Crystal & Symmetry & Case & experiment & Method & Result \\
\hline
Rh3Ni3Ru2Al8 & P4/mmm & +0.5% biaxial strain in the (001) plane & - & r2SCAN meta-GGA & lattice constant a 4.159 Å; lattice parameter c 11.82 Å; density 7.332 g/cm3; ⟨dNN⟩ 2.546 Å; shortest bond length from Ni to its first coordination sphere 2.539 Å; distance from nickel to the furthest atom in its first coordination sphere 2.547 Å \\
Cd5HgS3Te3 & Cm & +1.6% biaxial strain in the (001) plane & - & HSE06 hybrid DFT & lattice constant a 16.56 Å; unit-cell edge length b 4.484 Å; lattice parameter c 10.30 Å; density 5.608 g/cm3; ⟨dNN⟩ 2.641 Å; shortest bond length from Hg to its first coordination sphere 2.642 Å \\
MgBe3Po4 & P-43m & - & - & HSE06 hybrid DFT & lattice constant a 6.055 Å; density 6.637 g/cm3; ⟨dNN⟩ 2.599 Å \\
Co2Cu3Al4 & Pmmm & - & - & DFT (PBEsol) & lattice constant a 3.988 Å; unit-cell edge length b 4.061 Å; lattice parameter c 8.124 Å; density 5.255 g/cm3; ⟨dNN⟩ 2.409 Å \\
C16H20S2 & P-1 & at 2 GPa & - & r²SCAN+D3(BJ) & lattice constant a 6.470 Å; unit-cell edge length b 7.019 Å; lattice parameter c 7.448 Å; density 1.492 g/cm3; ⟨dNN⟩ 1.153 Å; shortest bond length from H to its first coordination sphere 1.080 Å \\
Th4N2Bi2SO & C222 & - & - & HSE06 hybrid DFT & lattice constant a 5.930 Å; unit-cell edge length b 13.22 Å; lattice parameter c 5.932 Å; density 10.15 g/cm3; ⟨dNN⟩ 2.618 Å; shortest bond length from N to its first coordination sphere 2.460 Å \\
ScHf5N4 & C2/m & - & - & r2SCAN meta-GGA & lattice constant a 13.60 Å; unit-cell edge length b 3.223 Å; lattice parameter c 6.495 Å; density 11.96 g/cm3; ⟨dNN⟩ 2.209 Å; conventional unit cell angle β 104.3 deg \\
Cs2InSb & P2_1/m & - & - & HSE06 hybrid DFT & lattice constant a 7.901 Å; unit-cell edge length b 4.665 Å; lattice parameter c 11.40 Å; density 4.171 g/cm3; ⟨dNN⟩ 3.426 Å; conventional unit cell angle β 107.8 deg \\
La2Au6Al & P-3m1 & - & - & r2SCAN meta-GGA & lattice constant a 6.361 Å; lattice parameter c 5.568 Å; density 12.65 g/cm3; ⟨dNN⟩ 2.734 Å; shortest bond length from Au to its first coordination sphere 2.610 Å; distance from gold to the furthest atom in its first coordination sphere 3.409 Å \\
Mn3Al5 & Cmmm & +1.5% biaxial strain in the (001) plane & - & DFT (PBEsol) & lattice constant a 7.644 Å; unit-cell edge length b 7.687 Å; lattice parameter c 3.717 Å; density 4.557 g/cm3; ⟨dNN⟩ 2.597 Å; shortest bond length from Mn to its first coordination sphere 2.548 Å \\
wurtzite BeO & - & - & a = 2.698, c = 4.38 Å (wurtzite, 298 K), density = 3.03 g/cm³ (wurtzite) & DFT (PBEsol) & lattice constant a 2.696 Å; lattice parameter c 4.378 Å; density 3.014 g/cm3; ⟨dNN⟩ 1.646 Å \\
GeSeS & P-4m2 & - & GeSeS (α): density = 4 g/cm³ & rev-vdW-DF2 & lattice constant a 3.610 Å; lattice parameter c 11.01 Å; density 4.250 g/cm3; ⟨dNN⟩ 2.337 Å \\
YWO4 & Cmmm & +1.5% biaxial strain in the (010) plane & - & r2SCAN meta-GGA & lattice constant a 6.909 Å; unit-cell edge length b 6.899 Å; lattice parameter c 3.354 Å; density 6.995 g/cm3; ⟨dNN⟩ 2.016 Å; shortest bond length from W to its first coordination sphere 1.908 Å \\
Bi2InS4I & C2/m & +1.5% biaxial strain in the (001) plane & - & r2SCAN meta-GGA & lattice constant a 12.91 Å; unit-cell edge length b 4.013 Å; lattice parameter c 9.842 Å; density 5.785 g/cm3; ⟨dNN⟩ 2.724 Å; shortest bond length from I to its first coordination sphere 3.450 Å \\
ordered InSb0.5As0.5 & P-6m2 & at 2 GPa & - & r2SCAN meta-GGA & lattice constant a 4.053 Å; lattice parameter c 21.19 Å; density 7.046 g/cm3; ⟨dNN⟩ 2.892 Å; shortest bond length from As to its first coordination sphere 2.809 Å; distance from arsenic to the furthest atom in its first coordination sphere 2.900 Å \\
rock-salt GaTe & Fm-3m & - & GaTe (monoclinic, C2/m): density = 5.44 g/cm³ & r2SCAN meta-GGA & lattice constant a 5.860 Å; density 6.512 g/cm3; ⟨dNN⟩ 2.930 Å; shortest bond length from Ga to its first coordination sphere 2.930 Å; distance from gallium to the furthest atom in its first coordination sphere 2.930 Å \\